First-principles data

- Ta2WOs (Fm-3m): linear response in PBEsol, with spin-orbit coupling EPC constant λ calculated with SOC 0.17
- Ta2Te2Se (P21/m): linear response in PBEsol, with spin-orbit coupling EPC constant λ calculated with SOC 0.48
- Nb₃Se₂ (I4/mmm): linear response in PBEsol, with spin-orbit coupling EPC constant λ calculated with SOC 0.37
- Ti₄WIr₃ (Im-3m): linear response in PBEsol, with spin-orbit coupling EPC constant λ calculated with SOC 0.71
- Pt3Te8 (R-3): linear response in PBEsol, with spin-orbit coupling EPC constant λ calculated with SOC 0.66
- Ir₃Cu (Pm-3m): linear response in PBEsol, with spin-orbit coupling EPC constant λ calculated with SOC 1.12
- AuSb2 (Pa-3): linear response in PBEsol, with spin-orbit coupling EPC constant λ calculated with SOC 0.45